crystal  space group  system  method  total (electronic + ionic) dielectric constant  observed
Ac1 Cl1 S1  F-43m  -  r²SCAN  11.9  -
Be1 Cd3 S4  I-42m  -  GGA-PBEsol  9.6  -
MgAl2SnO6  R3  -  r²SCAN  10.6  -
Cs2 F6 Na1 Rh1  Fm-3m  +4.5% biaxial strain in (001), no Poisson relaxation  GGA-PBEsol  12.3  -
Li2 O4 Sr1 Ti1  I-42m  with the lattice vectors of Li2BaTiO4  r²SCAN  12.4  -
Mg3 O8 V2  Cmce  +1.5% biaxial strain in (100), no Poisson relaxation  GGA-PBEsol  10.0  unstrained Mg3 O8 V2 (Cmce): static permittivity 9.4 (ceramic, microwave frequency)
F6 Na2 Sn1  P-31m  -  r²SCAN  4.7  -
wurtzite BeO  -  +2% isotropic strain within the (10-10) plane  LDA  7.2  unstrained BeO (P63mc): static permittivity 6.7 (at 10 GHz)
Br1 F2 K1  C2/m  -  r²SCAN  5.2  -
In1 S1  Pnnm  -0.5% isotropic strain within the (001) plane  r²SCAN  13.7  -
LiNbO3-type MgTiO3  R3c  -1% biaxial strain in the (10-10) plane  GGA-PBEsol  23.8  unstrained MgTiO3 (R-3): static permittivity 16 (ceramic, at 1 MHz)
Ba2 Br3 Cl1 H2  Pm  -  N12  9.5  -